- Ni2Fe2Co2Pd [Cm], R3m chemical order, 0% hetero-pairs: WC (remark: doubtful: it includes the strain energy of another functional's geometry) total energy minus that of the Pm configuration in which 46% of pairs are unlike -3.382 meV per atom
- ScGaAl2N4 [P1]: r2SCAN+rVV10 (remark: doubtful: it includes the strain energy of another functional's geometry) total energy minus that of the Pm configuration in which 46% of pairs are unlike -1.864 meV per atom
- ZnAl2SnN4 [Pm], Pm chemical order, 62% hetero-pairs: HSE06 total energy minus that of the Pm configuration in which 46% of pairs are unlike -1.084 meV per atom
- HfTiZr2O2 [Pm], Pm chemical order, 62% hetero-pairs: MACE-MPA-0 (machine-learned potential) total energy minus that of the Pm configuration in which 46% of pairs are unlike 1.649 meV per atom
- Al4NP2Sb [P1]: HSE06 (remark: doubtful: it includes the strain energy of another functional's geometry) total energy minus that of the Pm configuration in which 46% of pairs are unlike -19.89 meV per atom
- As2TeSeBr2 [P1]: rVV10 total energy minus that of the Pm configuration in which 46% of pairs are unlike 77.95 meV per atom